First-principles data

- magnesium molybdate (space group C2/c), holes in the valence band: HSE06+SOC highest power factor over relaxation time (300 K) 9.0 ×10¹⁰ W/(m K² s), highest power factor over relaxation time (600 K) 16 ×10¹⁰ W/(m K² s), highest power factor over relaxation time (900 K) 24 ×10¹⁰ W/(m K² s)